Calculated properties

With r2SCAN molecular dynamics, we obtain for one impact of a neutral 50 eV Ar atom on Si(100)-(2×1), with one Cl on each dimer atom (incident at 75° from the normal, on a line that passes 0.97 Å from Cl 1.9 Å above the top and 0.70 Å from Cl 1.9 Å above the top, slab at 0 K, depths below the host's highest atom, negative above it) (remark: one trajectory, not a mean) a rise in potential energy 0.8 fs into the simulation of -0.02 eV, a rise in potential energy 5 fs into the simulation of 0.00 eV, a rise in potential energy 9.2 fs into the simulation of 0.02 eV, a rise in potential energy 13.4 fs into the simulation of 0.04 eV, a rise in potential energy 17.6 fs into the simulation of 0.03 eV and a rise in potential energy 21.7 fs into the simulation of 0.05 eV.